First-principles data

r²SCAN run on TaMo7 in P4/mmm, #123, uniaxial [110] strain of -0.8% finished: elastic strain energy = 1.392 meV atom⁻¹, uniaxial stress (+ tensile, − compressive) = -3.326 GPa
PET-OMAD-S (machine-learned potential) run on YSc3In2N6 in Amm2, #38, -2.4% biaxial strain parallel to (001) finished: elastic strain energy = 16.03 meV atom⁻¹, mean in-plane normal stress in the tension-positive convention = -9.202 GPa
HSE03 run on MoCo4Al5 in P4/mmm, #123, -2.4% biaxial strain parallel to (001) (remark: doubtful) finished: elastic strain energy = 9.574 meV atom⁻¹
PET-OMAD-S (machine-learned potential) run on Au4Cu3In in I4/mmm, #139, +2.4% [100] uniaxial strain, lateral dimensions fixed finished: elastic strain energy = 4.505 meV atom⁻¹, uniaxial stress (+ tensile, − compressive) = 3.806 GPa
PET-OMAD-S (machine-learned potential) run on InGaSSe, sheet, -0.75% biaxial strain in its plane finished: elastic strain energy = 0.699 meV atom⁻¹, average in-plane stress σ_2D (+ tensile, − compressive) = -0.307 N/m
MACE-MPA-0 (machine-learned potential) run on CrSn2O6 in P42/mnm, -0.8% uniaxial strain along [110] finished: elastic strain energy = 0.533 meV atom⁻¹, uniaxial stress (+ tensile, − compressive) = -2.031 GPa
HSE06 run on Sr2Cu2O5 in Pbam, #55, uniaxial [100] strain of -1.2% finished: elastic strain energy = 0.733 meV atom⁻¹, uniaxial stress (+ tensile, − compressive) = -1.609 GPa
PET-OMat-S (machine-learned potential) run on Cs2RuCl5Br in I4mm, #107, uniaxial [100] strain of +1.5% finished: elastic strain energy = 0.301 meV atom⁻¹, uniaxial stress (+ tensile, − compressive) = 0.183 GPa
r²SCAN run on Ge2Sn4Se5Te in P3m1, #156, [1-100], [11-20] shear strain component = +3% finished: elastic strain energy = 2.275 meV atom⁻¹, shear stress σ_s = 0.891 GPa
N12 run on HgZn3S3Te in R3m, +0.8% biaxial strain in the (0001) plane finished: elastic strain energy = 0.719 meV atom⁻¹, mean in-plane normal stress in the tension-positive convention = 0.851 GPa
GAM run on ordered Ga0.25Al0.75P in Pmm2, #25, -0.75% biaxial strain parallel to (100) finished: elastic strain energy = 1.531 meV atom⁻¹, mean in-plane normal stress in the tension-positive convention = -1.469 GPa
r2SCAN+D3(BJ) run on C7H4Cl2O in P21, -3% biaxial strain in the (001) plane finished: elastic strain energy = 0.971 meV atom⁻¹, mean in-plane normal stress in the tension-positive convention = -0.464 GPa
PET-OMAD-S+D3(BJ) (machine-learned potential) run on orthorhombic WSnO4, [001], [100] shear strain component = +3% finished: elastic strain energy = 1.941 meV atom⁻¹, shear stress σ_s = 1.357 GPa
r²SCAN run on Pb2SnS3 in Pmmn, #59, -0.5% biaxial strain parallel to (001) finished: elastic strain energy = 0.619 meV atom⁻¹, mean in-plane normal stress in the tension-positive convention = -0.686 GPa
EAM (force field) run on Co4Ni5Pt in Amm2, #38, [100], [001] shear strain component = +1.8% finished: elastic strain energy = 1.209 meV atom⁻¹, shear stress σ_s = 1.917 GPa
r2SCAN+D3(BJ) run on In2Ga4Te3S3 in Cm, #8, [010], [001] shear strain component = +6.75% finished: elastic strain energy = 4.151 meV atom⁻¹, shear stress σ_s = 0.723 GPa
LDA run on stannite Cu2ZnGeSe4 in I-42m, +1% biaxial strain in the (100) plane finished: elastic strain energy = 1.093 meV atom⁻¹, mean in-plane normal stress in the tension-positive convention = 0.843 GPa
MACE-MPA-0 (machine-learned potential) run on Sc3C2Ge in P63/mmc, #194, -2.25% biaxial strain parallel to (11-20) finished: elastic strain energy = 11.30 meV atom⁻¹, mean in-plane normal stress in the tension-positive convention = -5.344 GPa
MACE-MPA-0 (machine-learned potential) run on BaZrPd2Sb2 in P-3m1, #164, +3% biaxial strain parallel to (0001) finished: elastic strain energy = 18.19 meV atom⁻¹, mean in-plane normal stress in the tension-positive convention = 3.687 GPa
LDA run on antiperovskite Ca3SnO in Pm-3m, -1.5% uniaxial strain along [111] finished: elastic strain energy = 2.101 meV atom⁻¹, uniaxial stress (+ tensile, − compressive) = -2.045 GPa
PET-OMat-S (machine-learned potential) run on Ti5Pd2NiSi8 in Pm, -1% biaxial strain in the (001) plane finished: elastic strain energy = 2.185 meV atom⁻¹, mean in-plane normal stress in the tension-positive convention = -2.398 GPa
CHGNet 0.3.0 (machine-learned potential) run on MgPb3S2SeTe in I4mm, #107, uniaxial [110] strain of +0.8% finished: elastic strain energy = 0.096 meV atom⁻¹, uniaxial stress (+ tensile, − compressive) = 0.129 GPa
rev-vdW-DF2 run on α-arsenic(III) telluride in C2/m, #12, [001], [010] shear strain component = +4.5% finished: elastic strain energy = 7.178 meV atom⁻¹, shear stress σ_s = 1.771 GPa
r2SCAN+rVV10 run on AgSnGaF6 in P3, #143, +1.5% biaxial strain parallel to (0001) finished: elastic strain energy = 1.624 meV atom⁻¹, mean in-plane normal stress in the tension-positive convention = 1.724 GPa
MACE-MPA-0 (machine-learned potential) run on V3B4 in Immm, #71, uniaxial [001] strain of -1.5% finished: elastic strain energy = 3.671 meV atom⁻¹, uniaxial stress (+ tensile, − compressive) = -9.056 GPa
MACE-MPA-0 (machine-learned potential) run on V5CoSi2 in P-4m2, #115, uniaxial [110] strain of +1.2% finished: elastic strain energy = 1.374 meV atom⁻¹, uniaxial stress (+ tensile, − compressive) = 2.957 GPa
PET-OMat-S (machine-learned potential) run on V4W3 in I4/mmm, #139, [110], [001] shear strain component = +3.6% finished: elastic strain energy = 2.335 meV atom⁻¹, shear stress σ_s = 1.470 GPa
MACE-MPA-0 (machine-learned potential) run on Pt5Ag in P4/mmm, +1.6% biaxial strain in the (100) plane, other dimensions held finished: elastic strain energy = 10.78 meV atom⁻¹, mean in-plane normal stress in the tension-positive convention = 6.431 GPa
PET-OMAD-S (machine-learned potential) run on Mo6Ni7 in R-3m, #166, +3% [1-100] uniaxial strain, lateral dimensions fixed finished: elastic strain energy = 12.37 meV atom⁻¹, uniaxial stress (+ tensile, − compressive) = 10.28 GPa
CHGNet 0.3.0 (machine-learned potential) run on AgCuHgGeSe4 in Ama2, #40, uniaxial [100] strain of +2.4% finished: elastic strain energy = 0.774 meV atom⁻¹, uniaxial stress (+ tensile, − compressive) = 0.390 GPa
TM run on magnesium germanium nitride in R-3m, #166, uniaxial [1-100] strain of +1% finished: elastic strain energy = 2.033 meV atom⁻¹, uniaxial stress (+ tensile, − compressive) = 3.834 GPa
PET-MAD-S 1.6 (machine-learned potential) run on Zr4MoN4 in I4/m, #87, +0.75% biaxial strain parallel to (001) finished: elastic strain energy = 2.265 meV atom⁻¹, mean in-plane normal stress in the tension-positive convention = 3.722 GPa